Computed values

## gas-phase reaction IrF6 + NH3 → IrF5(NH2) + HF
transition-state theory on CCSD(T)//PBE0-D3(BJ) results
remark: not checked against measurements; the barrier from the reactants' complex may be much higher
log10 of the pseudo-first-order rate constant in s⁻¹ at 100 Pa of co-reactant and 200 °C: -4.7
log10 of the pseudo-first-order rate constant in s⁻¹ at 100 Pa of co-reactant and 300 °C: -3.0
log10 of the pseudo-first-order rate constant in s⁻¹ at 100 Pa of co-reactant and 400 °C: -1.7

## intermediate of the gas-phase reaction SiCl(CH3)3 + Si(NH2)(OSiH3)3 → Si(CH3)3(NHSi(OSiH3)3) + HCl, singlet, whose only reacting bonds are the old H-N and the new Si-N; second reactant: a molecular model of an amino group on oxide; surface modeled: silicon oxynitride
ωB97X-D3(BJ) results
ΔS with respect to the free reactants at 298 K and 1 bar: -207.1 J/(mol K)
chlorine–silicon interatomic distance for the additional bond joining the reactants: 3.33 Å
Cl–Si Mayer BO (additional inter-reactant bond): 0.14
net charge of the first reactant fragment from Hirshfeld population analysis: -0.09 e

## the gas-phase dissociation SiHFClBr⁻ → SiHClBr⁻ + F
ωB97M-V//ωB97X-D3(BJ) results
remark: not checked against measurements
fragmentation energy at 0 K: 4.52 eV

## zinc-blende InP [F-43m], vacancy on P's site, charge +3
r2SCAN meta-GGA results
remark: a lower structure may have been missed; this charge state may not be the stable one
distance from the vacancy site to its 4 nearest In neighbors: 3.15 Å

## amorphous Si3N4 substrate covered with NH2 at 4.3 per nm² and NH at 4.3 per nm², etch step (*N)2SiF2 + HCl(g) → (*N)SiClF2 + *NH (HCl breaking the Si-N back bond; once the site has reacted with 1 HF), fourfold-coordinated Si, initially 1.59/1.61 Å from its F neighbors and 1.73/1.75 Å from its N neighbors, 1.73 Å bond dissociates, 1.16 nm² simulation cell
transition-state theory on RPBE//r2SCAN+rVV10 results
remark: r2SCAN+rVV10 missed its lab check on barriers; its edge-sharing tetrahedra may be unusually reactive; one patch of a glass that a learned potential made; one site of one small amorphous model; the surface is metastable, as it has a lower form
log10(r/s⁻¹) for barrier crossing per vacant site from the gas at 1 Torr and 25 °C: -24.7
log10(r/s⁻¹) for barrier crossing per vacant site from the gas at 1 Torr and 250 °C: -13.3
log10(r/s⁻¹) for barrier crossing per vacant site from the gas at 1 Torr and 600 °C: -7.1

## wurtzite AlN with B on 4.17% of the cation sites, (0001) film at -2% biaxial strain, one quasi-random Al46B2N48 cell, uniform polarization reversal through the layered hexagonal structure
DFT-LDA results
remark: the same calculation in r2SCAN+rVV10 missed its lab check; real films switch at far lower fields
intrinsic coercive field from the maximum slope of the switching path, forward: 46.0 MV/cm
intrinsic switching field from the maximum slope of the energy path, backward: 46.0 MV/cm

## aqueous cleavage of the Ti-N bond of Ti(OH)3-NHTi(OH)3 (a cluster model of the oxidised surface of a nitride of Ti) by oxalic acid, 3 additional explicit H₂O, etchant at 1 mol L⁻¹, path starting with binding of the new group at the metal center
ωB97M-V/C-PCM//B3LYP-D4 results
remark: this method missed its lab check; rough, as its top isn't a saddle; the metal has fewer neighbors than in many solids, so may react far more easily than its film; the metal may hold too few waters; ωB97M-V's barriers on metals are below measured ones; forms with a further bridge, which can be much lower, were left out
effective activation Gibbs energy at 25 °C (maximum rise above the lowest preceding minimum, reactants included): 83.3 kJ mol⁻¹
decadic logarithm of the Eyring–Polanyi rate per bond in s⁻¹ at 25 °C with etchant at 1 mol dm⁻³: -1.8

## bare TiN(100), reaction [C5H4N]* + Ru(dmbd)(CO)3 → [C5H4N]Ru(dmbd)(CO)2* + CO (Ru(dmbd)(CO)3 = tricarbonyl(2,3-dimethylbutadiene)ruthenium) at a full inhibitor layer of pyridine (bound by pyridine → C5H4N* + ½ H2; 4.5 per nm²), less one molecule per cell,, 1.78 nm² cell
rev-vdW-DF2//r2SCAN+rVV10 results
remark: not checked against measurements; from a constrained structure, not a true saddle; its electronic state is in doubt
energy barrier with respect to the adsorbed state: 4.30 eV

## uncovered (110) face of molybdenum, C atom (in CH3; bonded to 3 H, and to 3 Mo of the surface) of the adsorbed product of the step GaMe3 → GaMe2* + Me*, adsorbed at an areal density of 0.89/nm²
r2SCAN+rVV10 results
remark: the product may have lower forms
minimum bond distance r_min(C–H): 1.11 Å
maximum C–H bond length: 1.12 Å
closest C–Mo contact distance to the surface: 2.31 Å
d_max(C–Mo_surf): 2.42 Å
vertical position with respect to the top non-H surface atom prior to adsorption: 1.8 Å

## isolated neutral P–Ta atom pair, μ < 0 if Ta is δ−, lowest-energy electronic solution found
scalar-relativistic r2SCAN results
electric dipole moment at an internuclear distance of 2 Å: 3.76 D

## F⁻-induced Si–O bond scission in Si(CH3)2F–OSiH3 (low-k SiCOH cluster model) in aqueous solution, explicit solvation by 3 further H2O, 1 mol dm⁻³ etchant, by an associative mechanism
ωB97M-V/SMD//B3LYP-D4 results
remark: this method missed its lab check
gas-phase electronic contribution to ΔG‡ at 25 °C: -53.1 kJ mol⁻¹
continuum solvation correction ΔΔG_solv to the free-energy barrier at 25 °C: 59.7 kJ mol⁻¹
zero-point correction to the Gibbs free energy barrier at 25 °C: 8.3 kJ mol⁻¹
thermal enthalpy contribution to ΔG‡ at 25 °C: -2.9 kJ mol⁻¹
ΔG‡ − ΔH‡ at 25 °C (entropic term, −TΔS‡): 60.0 kJ mol⁻¹

## gas-phase dissociation HCOOMe → CH2OCHO + H, parent molecule: methyl formate
ωB97M-V//ωB97X-D3(BJ) results
remark: not checked against measurements
BDE at 0 K: 4.19 eV

## osmium [P63/mmc], Pd_Os at the (0001) I2 stacking fault
PBEsol on r2SCAN geometries results
remark: not checked against measurements; the reference site may not be converged
E_seg at the site nearest the fault plane, negative for binding: -0.473 eV

## oxygen vacancy in low-density amorphous InGaZnO4 (4.75 g/cm³), arithmetic mean over O sites with 3-fold coordination by In
r2SCAN meta-GGA results
remark: a learned potential made the glass; not checked against measurements
energy relative to the average O site, charge +2: -0.25 eV

## Zn-Hf co-doped wurtzite GaN with 25% Zn and 25% Hf on the cation sites, zero external stress, random alloy modelled by one Ga24Zn12Hf12N48 SQS
r2SCAN meta-GGA results
remark: the same calculation in r2SCAN+rVV10 missed its lab check
ε∞ perpendicular to c: 6.07
ε∞,∥: 6.25

## 4H-silicon carbide, pair made of a Si-site vacancy and a Cl substitutional on C (V_Si–Cl_C), 4H polytype, charge +2, spin 3/2, on the hexagonal site of Si and the quasi-cubic site of C, about Cs symmetry, nucleus: C with 4 Si at 1.88 to 1.89 Å, 2.91 Å from the atom with the most spin, mean of 4 alike
r2SCAN on HSE06 geometries results
remark: a state with opposed spins is lower; the ground state is unsure
Voronoi spin population of the atom: 0.047 electrons

## C2H5(ads) → C2H4(ads) + H(ads) on Al-terminated RuAl(100)
optB88-vdW//rev-vdW-DF2 results
remark: not checked against measurements
ΔrE for separately adsorbed species: 0.39 eV

## Cd-doped m-HfO2 (P21/c), 3.12 cat% Cd, with 1.56% compensating O vacancies, zero external stress, random alloy modelled by one Hf31CdO63 SQS
HSE06 on r2SCAN+rVV10 geometries results
remark: not checked against measurements
calculated bandgap (counting any defect levels): 5.14 eV

## a-GaZnO (Ga:Zn = 1:5), O atom (bonded to 1 Ga and 2 Zn; 3.77 Å from the defect) at interstitial H (charge +1; as a hydroxyl; nearest metals Zn at 2.4 Å, Zn at 2.6 Å, Zn at 2.6 Å, Zn at 3.0 Å and Ga at 3.0 Å)
HSE06 on r2SCAN geometries results
remark: such values missed their lab check; a learned potential made the glass
oxygen-17 quadrupolar coupling C_Q: 4.23 MHz

## non-crystalline In–Ga–Zn oxide with [In]:[Ga]:[Zn] = 2:2:1, Ga atom (bonded to 4 O; 3.23 Å from the defect) at interstitial H (charge +1; as a hydroxyl; nearest metals Ga at 2.3 Å, Zn at 2.6 Å, Ga at 2.9 Å, In at 3.1 Å and Ga at 3.2 Å)
r2SCAN meta-GGA results
remark: such values missed their lab check; a learned potential made the glass; includes a lasting rearrangement of the glass
C_Q (e²qQ/h) of ⁷¹Ga: 22.4 MHz
asymmetry parameter of the nuclear quadrupole interaction: 0.84

## the gas-phase dissociation CuCl(NH2)⁻ → CuCl⁻ + NH2
ωB97M-V//ωB97X-D3(BJ) results
remark: not checked against measurements; the double hybrid and the other functionals disagree
fragmentation energy at 0 K: 3.70 eV

## silicon-I, Ir interstitial defect (Ir_i), spin-polarized, total moment 0 μB at charge state +1 and 1 μB at charge state 0
HISS results
remark: the spin is unsure; such barriers missed their lab check, and real ones can be far lower
classical hole trapping barrier from configuration-coordinate potential energy curves, defect charge 0 before capture: 0.44 eV
Marcus barrier height for hole trapping at the defect with charge 0: 0.22 eV

## SiO2 on Si(110), mean line of the regular Si atoms inside the amorphous SiO2 in a stack
HSE06 ΔSCF results
remark: one small model of the interface; includes this model's interface dipole
EB(Si 2p) relative to E_VBM(Si), calibrated to one measured peak: 103.04 eV

## α-alumina, Sr substitutional on Al (Sr_Al), relaxed off-site Sr configuration, -1 charge state
r2SCAN meta-GGA results
distance r(Sr–O) to the 3 nearest O atoms adjacent to Sr or to its site before relaxation: 2.14 Å
Sr–O stretching force constant for the 3 nearest O atoms among the neighbors of Sr and of its initial site: 14.0 eV/Å²
interatomic distance between Sr and the 4th through 6th closest of the oxygen atoms adjacent to it or to its unrelaxed position: 2.46 Å
stretching constant k(Sr–O) for the 4th–6th nearest O among atoms neighboring Sr or its starting site: 2.8 eV/Å²